Computed values

compound & symmetry & case & functional & remark & CBM depth below vacuum [eV] & observed \\
\hline
Se2Sn & - & isolated sheet & DFT (PBE) & - & 5.25 & - \\
Al4N5Y & C2/m & (100) facet, 17.4-Å-thick slab & HSE06 hybrid DFT & - & 4.70 & - \\
2H-CSi & P63mc & (10-10) facet, H-terminated 8.0 Å slab & r2SCAN meta-GGA & - & 1.78 & - \\
CuPt-ordered Al0.5Ga0.5As & R3m & (11-20) facet, 4.0-Å-thick slab & r2SCAN meta-GGA & - & 3.67 & - \\
YAlInN3 & P3m1 & (11-20) surface, 6.5 Å film & r2SCAN meta-GGA & - & 3.65 & - \\
ordered In0.75Ga0.25P & Cm & (010) facet, 6.1-Å-thick slab & r²SCAN+rVV10 & - & 4.63 & - \\
ordered Sn0.8Ge0.2Se0.2Te0.8 & R3m & (11-20) facet, 8.7-Å-thick slab & r2SCAN meta-GGA & - & 3.95 & - \\
chalcopyrite AgInSe2 & I-42d & (110) surface, 6.6 Å film & LAK & - & 4.16 & - \\
I-Cu2S4W & I-42m & isolated sheet, 4 monolayers & rev-vdW-DF2 & - & 4.36 & - \\
O2Ti & - & (001) slab, thickness ≈ 9 Å & PW91 & - & 4.00 & - \\
CdFNZn & P3m1 & (11-20) facet, 6.8-Å-thick slab & DFT (PBE) & - & 4.72 & - \\
theta-Al2O3 & - & (100) facet, 5.8-Å-thick slab & WC & - & 3.00 & Al2O3 (phase not stated): electron affinity = 1.92 eV \\
ZrSSe & P3m1 & sheet, 3 layers & HSE06@PBE & doubtful: differences from other cells or methods may come from unequal k-meshes, smearings or other settings & 4.92 & - \\
Cd3SSe2 & P-3m1 & (11-20) facet, 7.9-Å-thick slab & DFT (PBEsol) & - & 4.76 & - \\
BiSbTe3 & - & isolated sheet & HSE06 hybrid DFT & - & 4.20 & - \\
F2OPbSn & Pmmn & (100) facet, 11.9-Å-thick slab & DFT (PBEsol) & - & 3.43 & - \\
BrCaH & P4/nmm & isolated sheet, 3 monolayers & DFT-LDA & - & 3.06 & - \\
B2NP & R3m & (11-20) facet, 7.3-Å-thick slab & LAK & - & 4.53 & - \\
Ga3PSb2 & Imm2 & (010) facet, 12.5-Å-thick slab & PBE+D3(BJ) & - & 4.22 & - \\
LiS2Y & R-3m & (11-20) facet, 5.8-Å-thick slab & DFT (PBEsol) & - & 3.24 & - \\
In3SSe2 & - & isolated sheet & DFT (PBE) & doubtful & 4.52 & - \\
Sc2Se2Te & I-4m2 & (100) facet, 8.2-Å-thick slab & DFT (PBE) & - & 5.08 & - \\
Sn2SSe & P21/m & sheet, 1 layer & rev-vdW-DF2 & - & 3.57 & - \\
Sb2Se2Te & R-3m & isolated sheet, 3 monolayers & revPBE+D3(BJ) & - & 4.47 & - \\